DFT results

compound; case; functional; remark; initial-state In 1s core-level shift (CLS) from the mean In binding energy in the defect-free film [eV]; initial-state indium 1s core-electron binding energy minus that of the same atom without the defect [eV]
amorphous In-Ga oxide (In:Ga = 2:1); "In atom (bonded to 6 O; 2.17 Å from the defect) at an O vacancy (charge +2; the missing O was bonded to 2 In and 2 Ga; nearest metals In at 1.8 Å, Ga at 2.1 Å, In at 2.2 Å, Ga at 2.6 Å and Ga at 3.4 Å)"; r²SCAN; "not checked against measurements; a learned potential made the glass; includes a lasting rearrangement of the glass; without the cell's charged background, about 0.2 eV higher per unit of positive charge; with the core hole its sign may differ"; -0.22; 0.18
non-crystalline In-Zn oxide of metal composition In:Zn = 2:1; "In atom (bonded to 5 O; 3.12 Å from the defect) at interstitial H (charge -1; as H on metal; nearest metals Zn at 1.7 Å, In at 1.9 Å, In at 2.7 Å, In at 3.1 Å and In at 3.2 Å)"; r²SCAN; "not checked against measurements; a learned potential made the glass; usually not the lowest form at this charge; without the cell's charged background, about 0.2 eV higher per unit of positive charge; with the core hole its sign may differ"; -0.51; -0.15
non-crystalline In–Ga–Zn oxide with [In]:[Ga]:[Zn] = 2:1:2; "In atom (with a share of the trapped electrons; neighbours O at 2.22, 2.26, 2.32 and 2.35 Å; nearest metal Zn at 2.97 Å; 1.72 Å from the defect) at an O vacancy (charge 0; the missing O was bonded to 3 In and 1 Zn; nearest metals In at 1.7 Å, Zn at 1.8 Å, In at 2.1 Å, In at 2.6 Å and Zn at 3.5 Å)"; r²SCAN; "not checked against measurements; a learned potential made the glass; with the core hole its sign may differ"; 0.59; 0.36
amorphous In2O3; "In atom (bonded to 5 O; to 6 O without the defect; 2.38 Å from the defect) at an O vacancy (charge 0; the missing O was bonded to 4 In; nearest metals In at 1.9 Å, In at 2.0 Å, In at 2.4 Å, In at 2.5 Å and In at 3.6 Å)"; r²SCAN; "not checked against measurements; a learned potential made the glass; it may ionize in a larger cell; with the core hole its sign may differ"; -0.24; 0.46
non-crystalline In-Ga oxide of metal composition In:Ga = 3:1; "In atom (bonded to 6 O; 3.71 Å from the defect) at an O vacancy (charge +2; the missing O was bonded to 2 In and 2 Ga; nearest metals Ga at 2.3 Å, In at 2.3 Å, Ga at 2.4 Å, In at 2.6 Å and Ga at 3.4 Å)"; r²SCAN; "not checked against measurements; a learned potential made the glass; includes a lasting rearrangement of the glass; without the cell's charged background, about 0.2 eV higher per unit of positive charge; with the core hole its sign may differ"; -0.09; 0.29
non-crystalline In–Ga–Zn oxide with [In]:[Ga]:[Zn] = 3:1:1; "In atom (bonded to 4 O; 2.95 Å from the defect) at interstitial H (charge -1; as H on metal; nearest metals In at 1.9 Å, In at 2.2 Å, Ga at 2.8 Å, Zn at 2.9 Å and In at 2.9 Å)"; r²SCAN; "not checked against measurements; a learned potential made the glass; usually not the lowest form at this charge; without the cell's charged background, about 0.2 eV higher per unit of positive charge; with the core hole its sign may differ"; 0.16; -0.05
amorphous In-Zn oxide (In:Zn = 5:1); "In atom (bonded to 4 O; to 5 O without the defect; 2.82 Å from the defect) at an O vacancy (charge 0; the missing O was bonded to 3 In; nearest metals In at 2.3 Å, In at 2.3 Å, In at 2.4 Å, In at 2.8 Å and In at 3.2 Å)"; r²SCAN; "not checked against measurements; a learned potential made the glass; with the core hole its sign may differ"; 0.69; 0.26
non-crystalline In–Ga–Zn oxide with [In]:[Ga]:[Zn] = 4:1:1; "In atom (bonded to 6 O; 3.98 Å from the defect) at interstitial H (charge -1; as H on metal; nearest metals Ga at 1.6 Å, Zn at 1.8 Å, In at 2.5 Å, Zn at 2.7 Å and Ga at 3.1 Å)"; r²SCAN; "not checked against measurements; a learned potential made the glass; usually not the lowest form at this charge; includes a lasting rearrangement of the glass; without the cell's charged background, about 0.2 eV higher per unit of positive charge; with the core hole its sign may differ"; -0.62; -0.03
amorphous In-Zn oxide (In:Zn = 1:1); "In atom (bonded to 6 O; 2.84 Å from the defect) at interstitial H (charge -1; as a hydroxyl; nearest metals In at 2.5 Å, In at 2.7 Å, In at 2.8 Å, In at 2.8 Å and In at 3.1 Å)"; r²SCAN; "not checked against measurements; a learned potential made the glass; it may ionize in a larger cell; metals trap two of the electrons, and in HSE06 such forms are almost never as stable as charge +1; without the cell's charged background, about 0.2 eV higher per unit of positive charge; with the core hole its sign may differ"; -0.02; -0.15
non-crystalline In–Ga–Zn oxide with [In]:[Ga]:[Zn] = 10:1:1; "In atom (neighbours O at 2.10, 2.16, 2.17 and 2.36 Å; H at 1.85 Å; nearest metal Zn at 2.96 Å; 1.85 Å from the defect) at an O vacancy with one H 3.6 Å away (charge -1; as H on metal; the missing O was bonded to 3 In and 1 Zn; the metals nearest to the vacant site are In at 1.7 Å, In at 2.0 Å, In at 2.3 Å, In at 3.5 Å and In at 3.9 Å)"; r²SCAN; "not checked against measurements; a learned potential made the glass; it may ionize in a larger cell; metals trap two of the electrons, and in HSE06 such forms are almost never as stable as charge +1; without the cell's charged background, about 0.2 eV higher per unit of positive charge; with the core hole its sign may differ"; 0.40; 0.47
amorphous In-Zn oxide (In:Zn = 1:5); "In atom (bonded to 5 O; to 6 O without the defect; 2.49 Å from the defect) at an O vacancy (charge +2; the missing O was bonded to 2 In and 2 Zn; nearest metals In at 2.4 Å, In at 2.5 Å, Zn at 2.6 Å, Zn at 2.6 Å and Zn at 3.4 Å)"; r²SCAN; "not checked against measurements; a learned potential made the glass; without the cell's charged background, about 0.2 eV higher per unit of positive charge; with the core hole its sign may differ"; 0.34; 0.12
non-crystalline In–Ga–Zn oxide with [In]:[Ga]:[Zn] = 2:1:1; "In atom (bonded to 6 O; 4.00 Å from the defect) at interstitial H (charge -1; as a hydroxyl; nearest metals Zn at 2.6 Å, Ga at 2.7 Å, In at 2.7 Å, In at 2.7 Å and Zn at 3.1 Å)"; r²SCAN; "not checked against measurements; a learned potential made the glass; it may ionize in a larger cell; metals trap two of the electrons, and in HSE06 such forms are almost never as stable as charge +1; without the cell's charged background, about 0.2 eV higher per unit of positive charge; with the core hole its sign may differ"; 0.23; -0.04
non-crystalline In-Ga oxide of metal composition In:Ga = 1:2; "In atom (bonded to 6 O; 3.50 Å from the defect) at an O vacancy holding two H (charge +2; as one H on metal and a hydroxyl; the missing O was bonded to 2 Ga; nearest metals Ga at 1.8 Å, Ga at 2.0 Å, Ga at 2.7 Å, In at 3.3 Å and In at 3.5 Å)"; r²SCAN; "not checked against measurements; a learned potential made the glass; without the cell's charged background, about 0.2 eV higher per unit of positive charge; with the core hole its sign may differ"; -0.40; 0.19